| Crystal | Space group | Case | Functional | Remark | Result |
|---|---|---|---|---|---|
| Ti2Ag | I4/mmm | r2SCAN-optimized geometry | r2SCAN + SOC + Boltzmann transport with a constant mean free path | the same calculation in r2SCAN missed its lab check | ordinary weak-field Hall coefficient at 295 K (negative if electron-like) (field along a) 0.919 ×10⁻¹⁰ m³/C; ordinary weak-field Hall coefficient at 295 K (negative if electron-like) (field along c) 1.96 ×10⁻¹⁰ m³/C; ordinary weak-field Hall coefficient at 295 K (negative if electron-like) (averaged over directions) 1.27 ×10⁻¹⁰ m³/C |
| Cu2Al3 | P-3m1 | r2SCAN structure | r2SCAN + Boltzmann transport with a constant relaxation time | this method missed its lab check on Hall coefficients for a constant mean free path | ordinary weak-field Hall coefficient at 295 K (negative if electron-like) (field along a) 2.09 ×10⁻¹⁰ m³/C; ordinary weak-field Hall coefficient at 295 K (negative if electron-like) (field along c) 1.70 ×10⁻¹⁰ m³/C; ordinary weak-field Hall coefficient at 295 K (negative if electron-like) (averaged over directions) 1.96 ×10⁻¹⁰ m³/C |
| Y2Cu2In | P4/mbm | r2SCAN-optimized geometry | r2SCAN + SOC + Boltzmann transport with a constant mean free path | the same calculation in r2SCAN missed its lab check | ordinary weak-field Hall coefficient at 295 K (negative if electron-like) (field along a) 0.688 ×10⁻¹⁰ m³/C; ordinary weak-field Hall coefficient at 295 K (negative if electron-like) (field along c) 2.04 ×10⁻¹⁰ m³/C; ordinary weak-field Hall coefficient at 295 K (negative if electron-like) (averaged over directions) 1.14 ×10⁻¹⁰ m³/C |
| SrRu2Ge2 | I4/mmm | r2SCAN-optimized geometry | r2SCAN + Boltzmann transport with a constant relaxation time | this method missed its lab check on Hall coefficients for a constant mean free path; the mean Hall coefficient's sign depends on the scattering that is assumed | ordinary weak-field Hall coefficient at 295 K (negative if electron-like) (field along a) -5.42 ×10⁻¹⁰ m³/C; ordinary weak-field Hall coefficient at 295 K (negative if electron-like) (field along c) 11.0 ×10⁻¹⁰ m³/C; ordinary weak-field Hall coefficient at 295 K (negative if electron-like) (averaged over directions) 0.069 ×10⁻¹⁰ m³/C |
| Cu3Au-type PdCu3 | - | r2SCAN-optimized geometry | PBEsol + Boltzmann transport with a constant relaxation time | the same calculation in r2SCAN missed its lab check on Hall coefficients for a constant mean free path | ordinary weak-field Hall coefficient at 295 K (negative if electron-like) -0.825 ×10⁻¹⁰ m³/C |
| BaHg2Tl2 | P42/mnm | r2SCAN structure | HSE06 + Boltzmann transport with a constant mean free path | the same calculation in r2SCAN missed its lab check; the mean Hall coefficient's sign depends on the scattering that is assumed | ordinary weak-field Hall coefficient at 295 K (negative if electron-like) (field along a) -6.18 ×10⁻¹⁰ m³/C; ordinary weak-field Hall coefficient at 295 K (negative if electron-like) (field along c) 9.44 ×10⁻¹⁰ m³/C; ordinary weak-field Hall coefficient at 295 K (negative if electron-like) (averaged over directions) -0.970 ×10⁻¹⁰ m³/C |
| LiSr2Ge3 | Fddd | r2SCAN structure, axes a < b < c | PBEsol + Boltzmann transport with a constant relaxation time | the same calculation in r2SCAN missed its lab check on Hall coefficients for a constant mean free path; so anisotropic that a polycrystal's value can lie far from the mean | ordinary weak-field Hall coefficient at 295 K (negative if electron-like) (field along a) 62.1 ×10⁻¹⁰ m³/C; ordinary weak-field Hall coefficient at 295 K (negative if electron-like) (field along b) 61.7 ×10⁻¹⁰ m³/C; ordinary weak-field Hall coefficient at 295 K (negative if electron-like) (field along c) -58.6 ×10⁻¹⁰ m³/C; ordinary weak-field Hall coefficient at 295 K (negative if electron-like) (averaged over directions) 21.7 ×10⁻¹⁰ m³/C |
| Y2Ni2In | P4/mbm | r2SCAN-optimized geometry | HSE06 + Boltzmann transport with a constant relaxation time | the same calculation in r2SCAN missed its lab check on Hall coefficients for a constant mean free path; a component's sign depends on the scattering that is assumed | ordinary weak-field Hall coefficient at 295 K (negative if electron-like) (field along a) -1.44 ×10⁻¹⁰ m³/C; ordinary weak-field Hall coefficient at 295 K (negative if electron-like) (field along c) -0.764 ×10⁻¹⁰ m³/C; ordinary weak-field Hall coefficient at 295 K (negative if electron-like) (averaged over directions) -1.22 ×10⁻¹⁰ m³/C |
| LiYGa4 | P-6m2 | r2SCAN-optimized geometry | HSE06 + Boltzmann transport with a constant relaxation time | the same calculation in r2SCAN missed its lab check on Hall coefficients for a constant mean free path; the mean Hall coefficient's sign depends on the scattering that is assumed | ordinary weak-field Hall coefficient at 295 K (negative if electron-like) (field along a) 9.50 ×10⁻¹⁰ m³/C; ordinary weak-field Hall coefficient at 295 K (negative if electron-like) (field along c) 81.1 ×10⁻¹⁰ m³/C; ordinary weak-field Hall coefficient at 295 K (negative if electron-like) (averaged over directions) 33.4 ×10⁻¹⁰ m³/C |
| padmaite (BiPdSe) | - | r2SCAN-optimized geometry | HSE06 + Boltzmann transport with a constant mean free path | the same calculation in r2SCAN missed its lab check; the mean Hall coefficient's sign depends on the scattering that is assumed | ordinary weak-field Hall coefficient at 295 K (negative if electron-like) 10.0 ×10⁻¹⁰ m³/C |
| CaIr2B2 | Fddd | r2SCAN-relaxed structure, a < b < c | PBEsol + Boltzmann transport with a constant relaxation time | the same calculation in r2SCAN missed its lab check on Hall coefficients for a constant mean free path; the mean Hall coefficient's sign depends on the scattering that is assumed; so anisotropic that a polycrystal's value can lie far from the mean | ordinary weak-field Hall coefficient at 295 K (negative if electron-like) (field along a) 9.80 ×10⁻¹⁰ m³/C; ordinary weak-field Hall coefficient at 295 K (negative if electron-like) (field along b) 0.724 ×10⁻¹⁰ m³/C; ordinary weak-field Hall coefficient at 295 K (negative if electron-like) (field along c) -13.7 ×10⁻¹⁰ m³/C; ordinary weak-field Hall coefficient at 295 K (negative if electron-like) (averaged over directions) -1.05 ×10⁻¹⁰ m³/C |
| fluorite-type AuGa2 | - | r2SCAN-optimized geometry | PBEsol + Boltzmann transport with a constant mean free path | the same calculation in r2SCAN missed its lab check | ordinary weak-field Hall coefficient at 295 K (negative if electron-like) 0.134 ×10⁻¹⁰ m³/C |
| 211 MAX phase Ti2AlC | - | r2SCAN-optimized geometry | HSE06 + Boltzmann transport with a constant mean free path | the same calculation in r2SCAN missed its lab check; so anisotropic that a polycrystal's value can lie far from the mean | ordinary weak-field Hall coefficient at 295 K (negative if electron-like) (field along a) -3.25 ×10⁻¹⁰ m³/C; ordinary weak-field Hall coefficient at 295 K (negative if electron-like) (field along c) 2.17 ×10⁻¹⁰ m³/C; ordinary weak-field Hall coefficient at 295 K (negative if electron-like) (averaged over directions) -1.44 ×10⁻¹⁰ m³/C |
| ZrIr3B4 | P63/m | r2SCAN-optimized geometry | PBEsol + Boltzmann transport with a constant mean free path | the same calculation in r2SCAN missed its lab check; so anisotropic that a polycrystal's value can lie far from the mean | ordinary weak-field Hall coefficient at 295 K (negative if electron-like) (field along a) -4.43 ×10⁻¹⁰ m³/C; ordinary weak-field Hall coefficient at 295 K (negative if electron-like) (field along c) 5.22 ×10⁻¹⁰ m³/C; ordinary weak-field Hall coefficient at 295 K (negative if electron-like) (averaged over directions) -1.21 ×10⁻¹⁰ m³/C |
| YPdGe | Imm2 | r2SCAN structure, axes a < c < b | LAK + Boltzmann transport with a constant mean free path | the same calculation in r2SCAN missed its lab check; so anisotropic that a polycrystal's value can lie far from the mean | ordinary weak-field Hall coefficient at 295 K (negative if electron-like) (field along a) 2.04 ×10⁻¹⁰ m³/C; ordinary weak-field Hall coefficient at 295 K (negative if electron-like) (field along b) 6.74 ×10⁻¹⁰ m³/C; ordinary weak-field Hall coefficient at 295 K (negative if electron-like) (field along c) 6.75 ×10⁻¹⁰ m³/C; ordinary weak-field Hall coefficient at 295 K (negative if electron-like) (averaged over directions) 5.18 ×10⁻¹⁰ m³/C |
| bcc Ca | - | r2SCAN-optimized geometry | LAK + Boltzmann transport with a constant relaxation time | the same calculation in r2SCAN missed its lab check on Hall coefficients for a constant mean free path; the lattice has imaginary phonons at 295 K in one or more functionals | ordinary weak-field Hall coefficient at 295 K (negative if electron-like) -1.35 ×10⁻¹⁰ m³/C |